DFT results

We ran rVV10 on CaMn2O8 (#164) and found that its mean atomic volume is 14.5 Å3/atom.
When Rb3AuI2 (#139) is calculated with HSE06 hybrid DFT, the effective mass of electrons is 0.58 m_e.
When Sr2CN2F2 (#164) ([1-100] axis strained uniaxially by +1%) is calculated with HISS, the mean atomic volume is 16.8 Å3/atom.
When ordered In0.25Al0.75S (#186) is calculated with DFT-LDA, the hole effective mass (harmonic mean over directions) is 0.638 m_e.
When Cu3TaS3Te (#160) is calculated with rev-vdW-DF2, the effective mass of electrons is 1.23 m_e.
When Ga2AlB3N2As4 (#8) is calculated with DFT (PBEsol), the calculated band gap is 0.00 eV.
When Pb2CaS3 (#164) is calculated with DFT-LDA, the mean atomic volume is 23.9 Å3/atom.
We ran r2SCAN meta-GGA on CdHg3Te4 (I-42m) (at 2 GPa) (remark: without LO-TO splitting) and found that its ω_max(Γ) is 160 cm-1.
When LiZrNO (#187) is calculated with DFT (PBEsol), the static k value is 22.3.
When MoRh (#123) is calculated with PET-OMat-S (machine-learned potential), the lowest q = 0 optical phonon frequency ν_opt (minus sign if imaginary) is 145.1 cm-1.
We ran HSE06 hybrid DFT on Ti3Zn2Al (#123) (remark: without LO-TO splitting) and found that its ω_max(Γ) is 310 cm-1.
We ran PET-OMat-S (machine-learned potential) on Al4P2AsSb (#156) and found that its formation energy is -0.41 eV atom⁻¹.
We ran HSE06 hybrid DFT on PbNbNO2 (#108) and found that its mean atomic volume is 14.1 Å3/atom.
When TaTi4CN4 (P3m1) is calculated with rSCAN, the calculated band gap is 0.00 eV.
When GaO (#71) is calculated with PBEsol+D3, the calculated minimum direct band gap is 1.776 eV.
When Cd2SnSiSb4 (#121) is calculated with r2SCAN meta-GGA, the lowest q = 0 optical phonon frequency ν_opt (minus sign if imaginary) is 36.84 cm-1.
When CuAl3As2Se2 (P-4m2) is calculated with DFT-LDA, the calculated band gap is 0.85 eV.
We ran HSE06 hybrid DFT on Ta2WMoC4 (Amm2) and found that its mean density of states in a window of roughly ±0.2 eV centred on EF is 0.518 states/eV per atom.
We ran DFT (PBEsol) on BaPtWO6 (#149) and found that its static k value is 14.4.
We ran r2SCAN meta-GGA on L12 Ni3Ge (-3% equibiaxial strain in (111)) (remark: doubtful: the average over energy may be far from the value at the Fermi level itself, and can even change the other way) and found that its mean density of states in a window of roughly ±0.2 eV centred on EF is 0.547 states/eV per atom.
We ran HSE06 hybrid DFT on AlB2As2Sb (#44) and found that its calculated band gap is 0.00 eV.
When CsNaLi2Sn2S4 (#8) is calculated with r2SCAN meta-GGA, the formation energy is -1.05 eV atom⁻¹.
We ran vdW-DF3-opt1 on Rb2LaBiS4 (P2/m) and found that its effective mass of electrons is 0.40 m_e.
We ran r2SCAN meta-GGA on Sc4Zn3Al (#166) and found that its calculated band gap is 0.00 eV.